Calculated properties

PbPtBr6 in C2/c, Rh on Pt's site by the study of a defect (r2SCAN+rVV10, against HSE06's band edges) => ΔHf of the defect at EF = E_VBM + Eg/2 in its most favorable growth limit 0.74 eV
monoclinic CdSnSbP in #9, substitutional Cu impurity at the Cd site by the study of a defect (r2SCAN+rVV10, against HSE06's band edges) => ΔHf of the defect at EF = E_VBM + Eg/2 in its most favorable growth limit 0.45 eV
tetragonal MgBeSi₂P₄ in #82, substitutional B impurity at the Si site by the study of a defect (r2SCAN, against HSE06's band edges, with one trapped carrier's self-interaction removed) => ΔHf of the defect at EF = E_VBM + Eg/2 in its most favorable growth limit 1.50 eV
corundum-type Mg₄Nb₂O₉, Ag at an interstitial site by the study of a defect (r2SCAN, against HSE06's band edges, with one trapped carrier's self-interaction removed) => ΔHf of the defect at EF = E_VBM + Eg/2 in its most favorable growth limit 3.67 eV, interstitial E_f at EF = Eg/2 (elemental chemical potential) 3.67 eV
CdIn4Sb4Se in R3m, interstitial O by the study of a defect (r2SCAN+rVV10, against HSE06's band edges) => ΔHf of the defect at EF = E_VBM + Eg/2 in its most favorable growth limit 1.74 eV, interstitial E_f at EF = Eg/2 (elemental chemical potential) -1.17 eV
chalcopyrite BeSnP₂, Cu at an interstitial site by the study of a defect (r2SCAN, against HSE06's band edges) => ΔHf of the defect at EF = E_VBM + Eg/2 in its most favorable growth limit 1.53 eV, interstitial E_f at EF = Eg/2 (elemental chemical potential) 1.53 eV
cubic Bi₃Ga₅O₁₂ in #230, C at an interstitial site by the study of a defect (r2SCAN, against HSE06's band edges) => ΔHf of the defect at EF = E_VBM + Eg/2 in its most favorable growth limit 4.81 eV
Zn3BeS4 in R3m, Sb on S's site by the study of a defect (r2SCAN, against HSE06's band edges, with one trapped carrier's self-interaction removed) => ΔHf of the defect at EF = E_VBM + Eg/2 in its most favorable growth limit 1.34 eV
tetragonal Cd₂SnSiP₄ in #82, substitutional Ge impurity at the P site by the study of a defect (r2SCAN, against HSE06's band edges) => ΔHf of the defect at EF = E_VBM + Eg/2 in its most favorable growth limit 1.02 eV
α-As₄S₄, H at an interstitial site by the study of a defect (r2SCAN+rVV10, against HSE06's band edges) => ΔHf of the defect at EF = E_VBM + Eg/2 in its most favorable growth limit 1.66 eV
rhombohedral GaAlSbAs in #160, Mg at an interstitial site by the study of a defect (r2SCAN, against HSE06's band edges) => ΔHf of the defect at EF = E_VBM + Eg/2 in its most favorable growth limit 0.88 eV, interstitial E_f at EF = Eg/2 (elemental chemical potential) 0.34 eV
monoclinic BiSbTe₃ in #10, Be at an interstitial site by the study of a defect (r2SCAN+rVV10, against HSE06's band edges) => ΔHf of the defect at EF = E_VBM + Eg/2 in its most favorable growth limit 1.14 eV, interstitial E_f at EF = Eg/2 (elemental chemical potential) 0.44 eV